Calculations on MoSeTe (P-6m2) with HSE06@PBE yield a theoretical minimum direct band gap of 1.236 eV.
With HSE06@PBE, we obtain for SnSi3O8 (Cmmm) a theoretical minimum direct band gap of 5.392 eV.
Calculations on LaSi2NbO8 (I-4m2) with HSEsol yield a theoretical minimum direct band gap of 3.876 eV.
With HSE06@PBE, we obtain for InGa5N6 (Cm) (+3% biaxial strain in the (001) plane) a theoretical minimum direct band gap of 2.150 eV.
With PBEsol, we obtain for Pb3HfSn2O9 (P4/mmm) a theoretical minimum direct band gap of 2.075 eV.
With HSE06@PBE, we obtain for Ga4TeSe3 (P3m1) (at 3 GPa) a theoretical minimum direct band gap of 1.199 eV.
Calculations on TiSn4S8Se2 (P3m1) with HSE06 yield a theoretical minimum direct band gap of 0.799 eV.
Calculations on BiScAl2O6 (I-42m) with HSE06 yield a theoretical minimum direct band gap of 3.758 eV.
Calculations on Mg3ZnO4 (R-3m) with r2SCAN yield a theoretical minimum direct band gap of 4.099 eV.
Calculations on a 2D slab of InGaSe2 with PBEsol yield a theoretical minimum direct band gap of 1.652 eV.
With HSE06, we obtain for Li2BiNbO6 (Amm2) a theoretical minimum direct band gap of 1.843 eV.
With HSE06, we obtain for In3GaP3Sb (Pmm2) (+3.38% shear strain between [001] and [100]) a theoretical minimum direct band gap of 0.610 eV.
Calculations on Ga3Al3As5Sb (Cm) (+1% biaxial strain in the (001) plane) with r2SCAN yield a theoretical minimum direct band gap of 0.863 eV.
With PBE+D3(BJ), we obtain for Mg2AsI (R3m) a theoretical minimum direct band gap of 0.814 eV.
With HSE03, we obtain for AlNbO4 (Pnc2) a theoretical minimum direct band gap of 4.607 eV.
With PBE0, we obtain for Na2Cd3Te4 (P-43m) (on the lattice of Na2Mg3Te4) a theoretical minimum direct band gap of 2.602 eV.